First-principles data

CdI₄Pb in P3m1, trigonal, neutral iodine vacancy (site 1 of 4), 24-atom simulation cell, with respect to the elemental phases
functional: revPBE+D3(BJ)
formation enthalpy: 2.98 eV

GeSi3C3Sn in R3m
functional: SevenNet-0 (machine-learned potential)
frequency of the lowest Γ-point optical mode (negative values denote imaginary frequencies): 66.70 cm^-1

Hf₂S₃Te₃ in Pm, monoclinic
functional: r²SCAN+rVV10
remark: doubtful: it includes the strain energy of another functional's geometry
formation energy: -1.00 eV/atom

(001) 3C-Ag surface, thickness t = 6.2 Å
functional: DFT (PBE)
electron work function: 4.25 eV
experiment: work function = 4.64 eV (fcc, single crystal, (001) face)